DFT results

Ta1 W3 (P42/mmc) / DFT (PBEsol) / cell volume per atom 16 Å^3/atom
rock salt YS, +1.6% biaxial strain in the (001) plane, other dimensions held / r2SCAN meta-GGA / bulk resistivity × MFP, basal plane 10.45 10⁻¹⁶ Ω m² / out-of-plane (c-axis) ρλ product 9.742 10⁻¹⁶ Ω m² / strain energy 8.729 meV/atom / avg. in-plane stress (+ = tension) 3.903 GPa
Au1 Cu2 (Fd-3m) / DFT (PBE) / density of states within about 0.2 eV of the Fermi energy 0.344 states/eV per atom
ordered BeSe0.75S0.25 (P-43m) / DFT (PBEsol) / cell volume per atom 16 Å^3/atom
perovskite KTaO3, -3.6% biaxial strain in the (001) plane / r2SCAN meta-GGA (remark: doubtful) / hole conductivity effective mass (directional harmonic mean) 1.416 m₀
cubic Mg2Si, -1.6% uniaxial strain along [111] / DFT (PBEsol) / K_0 58 GPa; vs expt.: unstrained Mg2Si (Fm-3m): bulk modulus = 55 GPa
Na2O (Fm-3m), at 10 GPa / DFT (PBEsol) / calculated minimum direct energy gap 2.565 eV
ζ′-Au5Sn, +2.4% uniaxial strain along [0001] / DFT (PBEsol) / out-of-plane (c-axis) ρλ product 22.36 10⁻¹⁶ Ω m² / longitudinal stress in uniaxial tension (+) or compression (−) 2.835 GPa